α-Al2O3, Hf atom occupying an Al lattice site (HfAl), charge 0, spin 1/2, about C3 symmetry, nucleus: Al with 6 O at 1.85 to 1.99 Å, 5.02 Å from the atom with the most spin, mean of 3 alike; DD-PBE0 on HSE06 geometries; quadrupole coupling eQVzz/h of ²⁷Al 2.53 MHz; net spin on the atom (in its Voronoi cell) 0.001 electrons
wurtzite AlN (P63mc), Ge on N's site, charge 0, spin 1/2, about C1 symmetry, nucleus: Al with 4 N at 1.87 to 1.90 Å, 4.83 Å from the atom with the most spin; DD-PBE0 on HSE06 geometries (remark: the sign means little, as η is near 1); quadrupole coupling eQVzz/h of ²⁷Al 2.22 MHz